At the BEEF-vdW level, RuCo3Cu (space group #160) shows a net magnetic moment μ of 0.94 μ_B/atom.

According to DFT-r2SCAN, N substituting for H (1-fold site) in Ca4Rh3H12 (space group #229) (substituted fraction x = 1/24) has a unit-cell edge length a of 7.258 Å, an average distance from the dopant site to its nearest neighbor of 2.053 Å and a volumetric strain based on volume per atom of 0.230 %.

According to MACE-MPA-0+D3(BJ) (machine-learned potential), Mg2Ga2S5 (space group #12) has a volume per atom of 19.8 A^3/atom.

According to DFT-r2SCAN, the Rb2HgGeSe4 (100) surface (space group #82) (7.7 Å slab) has an ionisation energy of 5.38 eV.

At the r2SCAN+rVV10 level, Se substituting for O (site 3 of 3) in La2ZnTiO6 (space group P21/c) (1 in 24) shows a substitution energy of 5.29 eV.

At the DFT-PBEsol level, the neutral Se vacancy (site 2 of 2) in Sc6SiAs2Se3 (space group #12) (36-atom supercell, referenced to the pure elements) shows a formation energy E_f of 4.00 eV.

At the DFT-PBEsol level, the H2V2O5 (100) surface (space group #12) (17.9 Å slab) shows a specific surface energy of 0.43 J/m².

At the HSEsol level, Ta2Co (space group I4/mcm) shows a N(E) within ~0.4 eV of EF of 0.636 states/eV per atom.

At the rMS-RPBEl level, Nb6Mo5Ti (space group Immm) (remark: doubtful: it includes the strain energy of another functional's geometry) shows a formation energy from the elements of -0.10 eV atom⁻¹.

At the SevenNet-0 (machine-learned potential) level, the neutral O vacancy in AgNCO (space group #148) (24-atom supercell, referenced to the pure elements) (remark: doubtful: it relaxed to a cell whose proportions differ from the given one's by over 8%) shows a formation energy E_f of 0.52 eV.

According to DFT-PBEsol, the Y8Al (100) surface (space group #139) (10.4 Å slab) has a N(E) within ~0.2 eV of EF of 1.726 states/eV per atom.

According to DFT-r2SCAN, the CmCl3 (0001) surface (space group #176) (8.2 Å slab) has an ionisation energy of 7.28 eV.

At the TASK level, Au substituting for Sn in distrontium stannate (Sr2SnO4) (space group #138) (substituted fraction x = 1/4) shows a total spin magnetic moment of the cell of 1.006 μB and a largest local magnetic moment (spin contribution) of 0.403 μB.

According to DFT-r2SCAN, a neutral Ir vacancy in Hf3Ir2Au3 (space group P-62m) (24-atom cell, from the pure elements) (remark: doubtful) has a formation energy E_f of 2.02 eV.

According to optB88-vdW, W5Mo3 (space group R32) has a computed Eg of 0.00 eV.

At the DFT-PBEsol level, the Ti8AlSb2 (001) surface (space group #12) (12.7 Å slab) shows a specific surface energy of 1.54 J/m².

According to DFT-r2SCAN, Ba substituting for Cs (site 2 of 3) in Cs3KS2 (space group #115) (substituted fraction x = 1/12) has a unit-cell edge length a of 5.688 Å, a unit-cell parameter c of 8.031 Å, a mean distance between the dopant and its 4 nearest neighbours of 3.190 Å and a volumetric strain based on volume per atom of 1.279 %.

According to r2SCAN+D3(BJ), P substituting for Se in a sheet of HfPtS3Se (doped with 25% phosphorus) (remark: doubtful) has an ionisation energy of 6.44 eV.

At the DFT-r2SCAN level, Zr substituting for Ta (10-fold site) in Ta2RuSi2 (space group C2/m) (1 in 12) shows a unit-cell edge length a of 9.797 Å, a lattice parameter b of 3.866 Å, a unit-cell parameter c of 9.093 Å, a mean distance between the dopant and its 10 nearest neighbours of 2.808 Å and a volumetric strain based on volume per atom of 0.930 %.

According to r2SCAN+D3(BJ), HfNbSnS6 (space group #149) has a unit-cell edge length a of 6.292 Å, a unit-cell parameter c of 5.770 Å, a crystal density of 4.890 g/cm^3, a nearest-neighbor distance averaged over all atoms of 2.499 Å and a mean interlayer spacing ⟨d⟩ of 5.770 Å.

At the DFT-PBEsol level, Ti3Ag2Al (space group #123) shows a N(E) within ~0.4 eV of EF of 1.068 states/eV per atom, a spin polarization near EF of 0.03 % and a largest local magnetic moment (spin contribution) of 0.172 μB.

At the HISS level, the In6P5As (100) surface (space group #5) (6.3 Å slab) shows an ionisation energy of 5.76 eV.

At the DFT-PBEsol level, the neutral As vacancy in InAl3As2Sb2 (space group #115) (32-atom supercell, referenced to the pure elements) shows a formation energy E_f of 2.93 eV.

At the DFT-PBEsol level, a neutral Se interstitial in Sn5Se4 (space group P21/c) (36-atom cell) shows a maximum host-atom displacement of 0.746 Å.

At the DFT-PBEsol level, a neutral Pd vacancy (site 3 of 3) in MnPd5 (space group Amm2) (36-atom cell) shows a N(E) within ~0.4 eV of EF of 1.231 states/eV per atom, a total spin magnetic moment of the cell of 0.000 μB and a largest local magnetic moment (spin contribution) of 3.939 μB.

According to DFT-HSE06, a sheet of CoSBr (space group #12) (1L) (remark: doubtful: it includes the strain energy of another functional's geometry) has a formation energy from the elements of -0.56 eV atom⁻¹.

According to DFT-r2SCAN, Ga substituting for Ge in NaGeSbO5 (space group #15) (substituted fraction x = 1/6) has a unit-cell edge length a of 6.766 Å, a lattice parameter b of 8.939 Å, a unit-cell parameter c of 7.290 Å, a mean distance between the dopant and its 4 nearest neighbours of 1.833 Å and a volumetric strain based on volume per atom of 0.932 %.

At the DFT-HSE06 level, the (100) surface of actinium oxychloride (AcOCl) (space group #129) (6.3 Å slab) shows a computed direct band gap of 4.921 eV.

According to optB86b-vdW, Pt substituting for Nb (site 2 of 2) in NbSe2 (space group P63/mmc) (1 in 16) (remark: doubtful: it includes the strain energy of another functional's geometry) has a substitution energy of 2.15 eV.

According to DFT-HSE06, In substituting for Si in ZrPtSi (space group #62) (substituted fraction x = 1/8) (remark: doubtful: the cell isn't fully relaxed) has a computed E_LUMO − E_HOMO of 0.000 eV.

At the DFT-PBEsol level, the HfNb2WN4 (11-20) surface (space group #187) (4.5 Å slab) shows a specific surface energy of 2.39 J/m².

According to DFT-HSE06, the neutral Ag vacancy (site 2 of 3) in Sr2Ag4SnGe3 (space group #115) (30-atom supercell, referenced to the pure elements) (remark: doubtful: it includes the strain energy of another functional's geometry) has a formation energy E_f of 1.42 eV.